Within DD-PBE0 on HSE06 geometries, the nitrogen–vacancy pair in diamond-cubic Ge (at the measured lattice, charge -2, spin 1/2, about Cs symmetry, nucleus: Ge with 4 Ge at 2.45 to 2.49 Å, 4.33 Å from the atom with the most spin, mean of 2 alike) (remark: probably depends on the cell's size; sensitive to the k-mesh; the isotropic part lacks core polarization) is found to have a ⁷³Ge isotropic HF parameter a of -8.37 MHz and a ⁷³Ge anisotropic hf coupling A_aniso (A∥ = A_iso + 2A_aniso) of -1.93 MHz.
Zinc at the platinum position in PtAl2 (Fm-3m) (rich limits set by the pure elements or spontaneous vacancies, ignoring other compounds) was studied in RPBE on r2SCAN geometries (remark: not checked against measurements), where its heat of solution of bulk zinc at the Pt-rich limit equals 2.47 eV and its heat of solution of bulk zinc at the Al-rich limit equals -0.16 eV.
A Zn atom (bonded to 3 O; to 4 O without the defect; 1.61 Å from the defect) at an O vacancy with one H 2.3 Å away (charge -1; as H on metal; the missing O was bonded to 1 In and 2 Zn; the metals nearest to the vacant site are Zn at 1.5 Å, Zn at 1.6 Å, In at 1.8 Å, In at 3.0 Å and In at 3.7 Å) in amorphous In-Zn oxide (In:Zn = 5:1) was studied in LAK on r2SCAN geometries (remark: such values missed their lab check; a learned potential made the glass; it may ionize in a larger cell; metals trap two of the electrons, and in HSE06 such forms are almost never as stable as charge +1), where its electric quadrupole interaction constant C_Q(⁶⁷Zn) equals -14.0 MHz.
Within HSE06 on r2SCAN geometries, a Zn atom (bonded to 4 O; 3.23 Å from the defect) at an O vacancy with one H 2.9 Å away (charge -1; as H on metal; the missing O was bonded to 4 Zn; the metals nearest to the vacant site are Zn at 1.5 Å, Zn at 1.6 Å, Zn at 1.8 Å, Zn at 2.3 Å and Zn at 3.2 Å) in a-In-Zn-O (cation ratio In:Zn = 1:2) (remark: such values missed their lab check; a learned potential made the glass; it may ionize in a larger cell; metals trap two of the electrons, and in HSE06 such forms are almost never as stable as charge +1) is found to have an electric quadrupole interaction constant C_Q(⁶⁷Zn) of 35.5 MHz.
niobium cluster (n = 6) on a bare TiC(100) substrate (unreacted with the surface) was studied in r2SCAN+rVV10 (remark: this method missed its lab check), where its energy change on going from the flat-lying to the heaped or upright form equals 1.15 eV.
Within ωB97M-V//r2SCAN+rVV10, Cr(CO)6 adsorbed on bare monoclinic HfO2(-111) (coverage 0.76 per nm², intact) (remark: not checked against measurements) is found to have an adsorption energy (negative if bound) of -1.36 eV.
rock-salt ZnO with 8.33% La substitution and 4.17% compensating cation vacancies (both per cation site) (stress-free, one quasi-random Zn42La4O48 cell) was studied in r2SCAN (remark: not checked against measurements), where its unit-cell parameter a equals 4.377 Å.
Within PBEsol, the band of the bend of SiH bonded to Ge and two Si (mixed with the bend of SiH bonded to three Si; 3 modes per cell) beside the reacting site before the step SiH2Cl2(g) → SiHCl2* + H* (at two bonded surface atoms (bare Ge and bare Ge)) on Si(110) covered with hydrogen except at the reacting site (1.3 nm² cell) (remark: not checked against measurements) is found to have a per-cell infrared absorption intensity for light polarized normal to the surface of 1.8 km/mol.
Within r2SCAN+rVV10//rev-vdW-DF2, IrCl3 adsorbed on Si-terminated IrSi(011) (axes b < a < c) precovered with 19.1 Ir per nm² (1.57 nm² cell) (remark: the same calculation in rev-vdW-DF2 missed its lab check on clean surfaces; the surface itself rearranges; an adsorbed state may be short-lived; it may split as it lands) is found to have an adsorption energy E_ads (negative = bound) of -6.39 eV.
Within LAK on r2SCAN geometries, an O atom (bonded to 1 In, 2 Ga and 1 Zn at 1.89 to 2.18 Å) in In-Ga-Zn oxide (amorphous, 2:3:1 metal atomic ratio) (defect-free, quenched sample 7) (remark: such values missed their lab check; a learned potential made the glass; the sign means little, as η is near 1) is found to have a C_Q (e²qQ/h) of ¹⁷O of 2.03 MHz.
The recoil ejection of SiHCl2 from the surface of H-terminated Si0.5Ge0.5(100)-(2×1) (one H per dimer atom) after addition of 4.9 HCl per nm² (kick along the outward normal to the group SiHCl2 as a whole, which has 1 Si-Ge bond to the surface and whose Si lies 2.42 Å below the highest atom, 1.22 nm² cell at 0 K, one trajectory after a recoil of 2.918 eV) was studied in r2SCAN molecular dynamics (remark: may be off, as the trajectory didn't conserve energy well), where its highest force resisting detachment of SiHCl2 from the surface equals 1.67 eV/Å, its outward z-displacement of SiHCl2 at the point of maximum force equals 0.790 Å, its polar emission angle of SiHCl2 on clearing the surface equals 21 degrees, its lateral KE of the ejected SiHCl2 as it comes clear equals 0.00 eV, its kinetic energy of the SiHCl2 group about its centre of mass as it comes free equals 0.02 eV and its lattice kinetic energy as the departing SiHCl2 clears the slab equals 0.29 eV.
Within HSE06 on r2SCAN geometries, a Ga atom (with a share of the trapped electrons; neighbours O at 1.94, 2.00, 2.05 and 2.10 Å; nearest metal In at 2.64 Å; 1.66 Å from the defect) at an O vacancy with one H 2.9 Å away (charge -1; as H on metal; the missing O was bonded to 1 In, 1 Ga and 2 Zn; the metals nearest to the vacant site are Ga at 1.7 Å, In at 1.9 Å, Zn at 2.2 Å, Zn at 2.3 Å and In at 3.6 Å) in amorphous In-Ga-Zn oxide (In:Ga:Zn = 3:2:1) (remark: such values missed their lab check; a learned potential made the glass; it may ionize in a larger cell; metals trap two of the electrons, and in HSE06 such forms are almost never as stable as charge +1) is found to have a quadrupole interaction constant C_Q of the ⁷¹Ga nucleus of -12.3 MHz and a η (EFG) of 0.37.
Yttrium at the tin position in ordered inverse spinel Zn2SnO4 (P4122) was studied in HSE06 (remark: the host's gap may be too narrow; not checked against measurements), where its (−1/+1) thermodynamic transition level above the valence band edge equals 0.80 eV and its (−1/+1) thermodynamic transition level below the conduction band edge equals 2.51 eV.
A pair made of nitrogen at the oxygen position and gallium at the zirconium position in monoclinic ZrO2 (P21/c) (charge +3, spin 1/2, on the O site with 3 Zr at a mean 2.09 Å, about C1 symmetry, nucleus: N with 2 O at 1.29 to 1.35 Å, 1 Ga at 1.94 Å and 1 Zr at 2.79 Å, part of the defect and with the most spin) was studied in r2SCAN on HSE06 geometries (remark: in a test radical the isotropic part was over 25% off the all-electron value), where its a_iso(¹⁴N) equals 53.4 MHz and its ¹⁴N dipolar HFCC A_dip (A∥ = A_iso + 2A_dip) equals 31.9 MHz.
An O atom (neighbours Ga at 1.80 Å (which has 4 O), Ga at 1.93 Å (5 O), Ga at 1.93 Å (4 O); 3.21 Å from the defect) at interstitial H (charge -1; as H on metal; nearest metals Ga at 1.5 Å, Ga at 2.3 Å, Ga at 2.9 Å, Ga at 3.3 Å and In at 3.4 Å) in amorphous In-Ga oxide (In:Ga = 1:5) was studied in HSE06 ΔSCF on r2SCAN geometries (remark: not checked against measurements; a learned potential made the glass; usually not the lowest form at this charge; without the cell's charged background, about 0.2 eV higher per unit of positive charge), where its ΔBE(O 1s) relative to the O mean in the defect-free film equals 0.26 eV.
Within LAK on r2SCAN geometries, Cd-substituted SiGe (F-43m, 3.12% Cd occupancy on the Ge site, 7.3×10²⁰ cm⁻³) (ordered alloy, periodic array of neutral dopants, at the undoped r2SCAN lattice, no spin-orbit coupling) (remark: not checked against measurements; its carriers are neither clearly free nor bound; the valence band edge is ill-defined) is found to have a change in energy with doping of the lowest level split from the top of the valence band, for minority spin of -0.471 eV, a share of the valence-band-edge spectral weight in its lowest-energy split component (minority spin) of 35 %, a ΔE_VBM (doped − undoped, 2nd-lowest sublevel, minority spin) of 0.447 eV and a spectral weight of the second-lowest minority-spin level derived from the valence-band edge of 63 %.
Within ωB97X-D3(BJ), the transition state of the gas-phase oxidative addition Ir(hfac)(CO)2 + CH3OH → IrH(CH3O)(hfac)(CO)2 (singlet path; hfac: hexafluoroacetylacetonate) is found to have a r_O–H (breaking bond) of 1.38 Å, a breaking-bond O-H MBO of 0.35, a r(Ir–O) for the bond being formed of 2.06 Å, a Mayer bond order of the forming Ir-O bond of 0.53, a r(Ir–H) for the bond being formed of 1.65 Å and a Mayer bond order of the forming Ir-H bond of 0.61.
Within r2SCAN, dissolved Cr in RuAl (Pm-3m) (rich limits set by the pure elements or spontaneous vacancies, ignoring other compounds) (remark: this method missed its lab check; this route is in doubt) is found to have a Q (V_Ru mechanism, equilibrium, Ru-rich, from the most stable site) of 4.59 eV, an equilibrium activation energy for diffusion by the Al vacancy mechanism, relative to its most stable site (Ru-rich limit) of 6.00 eV, an equilibrium activation energy for diffusion by the Ru vacancy mechanism, relative to its most stable site (Al-rich limit) of 2.46 eV and a Q (V_Al mechanism, equilibrium, Al-rich, from the most stable site) of 9.56 eV.
Within PBE0-D3(BJ)/SMD//B3LYP-D4 with no outer waters, the reaction [TaO(C2H4NO2)(OH)3]⁻ + C2H5NO2 ⇌ [TaO(C2H4NO2)2(OH)2]⁻ + H2O in aqueous solution (ligand, in any protonation state: glycinate) (remark: not checked against measurements, and ωB97M-V/SMD's mean absolute error on binding constants is 9.3 log units) is found to have a log10(Keq) at T = 25 °C of -1.0.
Within PBEsol on HSE06 geometries, a pair made of yttrium at the zirconium position and yttrium at the zirconium position in HfZrO4 (Pc) (polar orthorhombic phase, Hf and Zr in alternate (001) planes, charge -1, spin 1/2, about C1 symmetry, nucleus: Zr with 7 O at 1.98 to 2.27 Å, 3.09 Å from the atom with the most spin) (remark: this charge is never the stable one; the isotropic part lacks core polarization) is found to have a ⁹¹Zr anisotropic hyperfine coupling constant b (A∥ = a + 2b) of -0.41 MHz.
Within finite-field PBEsol, those unreacted O-H bonds that were held in place (2 per cell) around the step O-H* + HfCl4 → O-HfCl3* + HCl on hydroxylated (111) facet of bixbyite-structured In2O3 with 3.4 bridged OH groups/nm² (1.8 nm² cell) (remark: not checked against measurements; the product may have lower forms; each bond is taken as a local mode) is found to have a summed IR stretch intensity (after the step, E ⊥ surface) of 34 km/mol.
Within harmonic transition-state theory on optB88-vdW//rev-vdW-DF2, the breakup of surface-bound SiBr2I into an adsorbed SiBr2 fragment and one iodine adatom on the scandium/silicon-terminated (010) face of ScSi (c the shortest axis, b the longest) (remark: the same calculation in rev-vdW-DF2 missed its lab check on barriers; the saddle is mainly another motion than the bond's breaking; further bonds break past the saddle) is found to have a log10 of the rate constant of the forward reaction in s⁻¹ at 200 °C of 11.9, a log10 of the rate constant of the forward reaction in s⁻¹ at 300 °C of 12.0, a log10 of the rate constant of the forward reaction in s⁻¹ at 400 °C of 12.1 and a 300 °C reverse rate constant per site at unit coverages, log10(k/s⁻¹) of 0.0.
Within harmonic transition-state theory on r2SCAN+rVV10//rev-vdW-DF2, the decomposition of *HCOOH to *HCO and *OH on N(CH3)2-modified Mo(321) (N(CH3)2 coverage 3.6 nm⁻²) (1.11 nm² cell) (remark: the same calculation in rev-vdW-DF2 missed its lab check on clean surfaces' barriers; any barrier to entering the layer is left out; only an estimate, as no saddle converged) is found to have a log10 of the reactive uptake coefficient at 300 °C, excluding site blocking by the layer of 0.0.
Within optB86b-vdW on r2SCAN geometries, rhenium at the titanium position in TiTaN2 (I41/amd) (an ordered alloy) (remark: not checked against measurements) is found to have a solution energy of Re relative to bulk Re and bulk Ti of 5.05 eV.
Within HSE06 (partly with r2SCAN force constants) + T-matrix and Boltzmann transport, La on In's site in zinc-blende InAs (F-43m) (neutral) (remark: the same calculation in r2SCAN missed its lab check; from a small supercell, whose images affect the defect strongly) is found to have a defect concentration at which κ_latt(300 K) is 10% below its defect-free value of 1.7e+18 cm⁻³ and a defect concentration at which κ_latt(300 K) is 50% below its defect-free value of 5.1e+19 cm⁻³.
a single He atom inserted into amorphous TiN (in one cell, at the most stable site, with nearby atoms Ti 2.08, N 2.34, N 2.36, Ti 2.40, Ti 2.53 Å away, without zero-point energy) was studied in RPBE on rescaled r2SCAN geometries (remark: not checked against measurements; a learned potential made the glass), where its solution energy at the most stable site per atom, from He gas equals 1.32 eV.
N on O's site near the interface of amorphous Al2O3 on amorphous InGa3Zn2O8 (2.5 Å into the amorphous InGa3Zn2O8 from interface 1, at a site bonded to 2 Ga + 2 Zn) was studied in r2SCAN (remark: one site in one model; the glass itself may hold the carrier; includes a wider rearrangement of the stack; not converged with the cell's size; an unsure charge correction; the same calculation in HSE06 missed its lab check), where its (+5/-1) charge transition level above the VBM of amorphous InGa3Zn2O8 equals 1.27 eV.
Within binary-encounter-Bethe (BEB) theory on G0W0 levels//ωB97X-D3(BJ), gaseous FSO3H (name: fluorosulfonic acid) (remark: this method missed its lab check) is found to have a maximum of the total ionization cross section σ_ion(E) for electron collisions of 8.09 Å².
Within PBEsol on r2SCAN geometries, Mg migration by the interstitial mechanism in IrO2 (P42/mnm) (remark: not checked against measurements; a structure wasn't relaxed in its final electronic state; too small to resolve in some methods) is found to have a migration energy along [001] of 0.05 eV and an Em (3D) of 2.07 eV.
A C atom (in COS; bonded to O and S, and to C of the surface) of reacted COS (turned into C2H3OS (with CH3 from the slab, on Si)) on trimethylsilylated α-cristobalite SiO2(101) (2.4 OSiMe3/nm², 2.4 OH/nm²) (coverage 0.61 per nm²) was studied in r2SCAN ΔSCF on r2SCAN+rVV10 geometries (remark: not checked against measurements; one of several forms of this termination; other products may be lower; less sure, as electrons probably drifted into a level that the hole pulls down), where its C 1s core-level shift with respect to the C atom bound to O and S in gaseous COS equals -2.74 eV and its final-state (screening) part of the C 1s shift relative to C bonded to O and S in gaseous COS equals -1.74 eV.
Within rev-vdW-DF2, F at the Se site of monolayer GeSe in its puckered, phosphorene-type phase (free-standing) (remark: its spin or shape changed in this method; such values missed their lab check) is found to have a (0/+1) thermodynamic transition level above the valence band edge of 0.74 eV, a donor ionization energy (0/+1) of 0.44 eV and a vacuum-aligned ε(+1/0) of -3.97 eV.
Within optB88-vdW//rev-vdW-DF2, an adlayer of atomic Rh on Rh(100) (1.16 nm² cell) (remark: not checked against measurements; lies above a mixture of thinner and denser layers in rev-vdW-DF2) is found to have an average formation energy per adsorbate at a coverage of 3.4 nm⁻², relative to bulk Rh of 0.35 eV, an average formation energy per adsorbate at a coverage of 5.2 nm⁻², relative to bulk Rh of 0.33 eV, an average formation energy per adsorbate at a coverage of 6.9 nm⁻², relative to bulk Rh of 0.20 eV, an average formation energy per adsorbate at a coverage of 8.6 nm⁻², relative to bulk Rh of 0.19 eV, an average formation energy per adsorbate at a coverage of 10.3 nm⁻², relative to bulk Rh of 0.13 eV and an average formation energy per adsorbate at a coverage of 12.0 nm⁻², relative to bulk Rh of 0.07 eV.